{"formula": "amorphous Al2O3 with 7.2 OH/nm²", "case": "reaction OH* + APTES → C9H22NO3Si* + H2O (APTES = (3-aminopropyl)triethoxysilane), A = 1.11 nm² per cell", "xc": "r2SCAN+rVV10", "remark": "crowded by its periodic images; one patch of a glass that a learned potential made; the slab has a lower form", "q_Bader of the reacting Al atom at the transition state [e]": 2.58, "q_Bader of the reacting O atom at the transition state [e]": -1.29, "q_Bader of the reacting N atom at the transition state [e]": -1.42, "q_Bader of the reacting H atom at the transition state [e]": 0.57}